| compound | symmetry | case | method | remark | specific surface energy [J/m^2] |
|---|---|---|---|---|---|
| CaYPt4Si4 | P4mm | (112) surface | r2SCAN meta-GGA | - | 1.24 |
| K2V3O8 | P4bm | (100) surface | r2SCAN+U | - | 0.67 |
| PN9S | P21/c | (120) surface | r2SCAN+rVV10 | - | 0.12 |
| NiFeS4 | P21/c | (10-2) surface | r2SCAN meta-GGA | may be polar | 0.96 |